Simulation summary

1. a-InGaZnO₄ (cooling rate 3 K/ps), O atom (bonded to 3 In; 2.83 Å from the defect) at an O vacancy (charge 0; the missing O was bonded to 2 In and 1 Ga; nearest metals Ga at 1.6 Å, In at 1.8 Å, In at 2.4 Å, Ga at 3.3 Å and Zn at 3.4 Å): DFT-r2SCAN (remark: not checked against measurements; a learned potential made the glass; with the core hole its sign may differ) initial-state O 1s binding-energy shift (relative to its element's mean in the defect-free film) -0.20 eV, initial-state O 1s binding-energy shift (relative to the same atom without the defect) 0.26 eV